We ran HSE06 with spin–orbit coupling on hole carriers in HfSi$_{2}$O$_{6}$ [C2/c] and found that its thermopower at 900 K for a doping level of 1e+18 cm⁻³ is 827 μV/K, its thermopower at 900 K for a doping level of 1e+19 cm⁻³ is 628 μV/K, its thermopower at 900 K for a doping level of 1e+20 cm⁻³ is 430 μV/K and its thermopower at 900 K for a doping level of 1e+21 cm⁻³ is 234 μV/K. When hole carriers in Sr$_{2}$CrO$_{5}$ [C2/m] is calculated with r²SCAN with spin–orbit coupling (remark: The undoped crystal's own electrons and holes change the coefficient by 10 μV/K or more up to 10¹⁹ per cm³ at 900 K, and the second set's often at heavier doping and lower temperature too. Those values hang on the gap, and on giving electrons and holes the same relaxation time. r2SCAN usually makes a gap too narrow. HSE06 gives these bands a gap of 2.13 eV), the thermopower at 900 K for a doping level of 1e+18 cm⁻³ is 552 μV/K, the thermopower at 900 K for a doping level of 1e+19 cm⁻³ is 555 μV/K, the thermopower at 900 K for a doping level of 1e+20 cm⁻³ is 371 μV/K and the thermopower at 900 K for a doping level of 1e+21 cm⁻³ is 166 μV/K. We ran HSE06 with spin–orbit coupling on hole carriers in defect chalcopyrite cadmium selenogallate and found that its thermopower at 900 K for a doping level of 1e+18 cm⁻³ is 716 μV/K, its thermopower at 900 K for a doping level of 1e+19 cm⁻³ is 518 μV/K, its thermopower at 900 K for a doping level of 1e+20 cm⁻³ is 324 μV/K and its thermopower at 900 K for a doping level of 1e+21 cm⁻³ is 152 μV/K. When electrons in ZnInGaSe4 [I-4] is calculated with HSE06 with spin–orbit coupling, the thermopower at 900 K for a doping level of 1e+18 cm⁻³ is -406 μV/K, the thermopower at 900 K for a doping level of 1e+19 cm⁻³ is -217 μV/K and the thermopower at 900 K for a doping level of 1e+20 cm⁻³ is -80 μV/K.